{"compound": "AlN", "system": "complex of lithium on the aluminum site and sulfur on the nitrogen site (Li_Al–S_N), charge 0, spin 1/2, about Cs symmetry, nucleus: Al with 4 N at 1.89 to 1.90 Å, 1.89 Å from the atom with the most spin", "method": "HSE", "remark": "the isotropic part lacks core polarization", "principal ²⁷Al hyperfine value (smallest in size) [MHz]": -24.4, "principal ²⁷Al hyperfine value (middle in size) [MHz]": -26.2, "principal ²⁷Al hyperfine value (largest in size) [MHz]": -26.8}
{"compound": "α-Al2O3", "space_group": "R-3c", "system": "interstitial Mo, charge +2, spin 1, about S6 symmetry, nucleus: Al with 6 O at 1.81 to 2.03 Å, 2.88 Å from the atom with the most spin, mean of 6 alike", "method": "HSE", "remark": "the isotropic part lacks core polarization", "principal ²⁷Al hyperfine value (smallest in size) [MHz]": 2.66, "principal ²⁷Al hyperfine value (middle in size) [MHz]": 2.79, "principal ²⁷Al hyperfine value (largest in size) [MHz]": 4.88}